Calculated properties

Crystal & Symmetry & Case & Method & Remark & Result \\
\hline
Nb$_{2}$Pt (1 0 1) surface & No. 140 & film 12.0 angstroms in thickness & r²SCAN+D3(BJ)-ATM+SOC & - & D(E) averaged from about 0.2 eV below to about 0.2 eV above E$_{F}$ 0.960 states/eV per atom \\
MgCdHg3S5 & R3m & Br substituting for S (next to 1 Cd and 3 Hg), 1 in 20 & DFT (PBEsol) & doubtful & energy of substitution 0.05 eV \\
Ru3Ge & P63/mmc & - & DFT (PBEsol) & - & volume 13.6 Å³/atom \\
ordered Fe$_{3}$Si$_{0.25}$Ge$_{0.75}$ & No. 221 & - & MS2 & doubtful: the cells may be in different spin or electronic states, so their differences needn't come from the stated change & D(E) averaged from about 0.4 eV below to about 0.4 eV above E$_{F}$ 0.900 states/eV per atom; spin polarization P close to the Fermi level 2.60 %; formation energy referenced to the Fm-3m phases of Fe$_{3}$Ge and Fe$_{3}$Si 4.349 meV/atom \\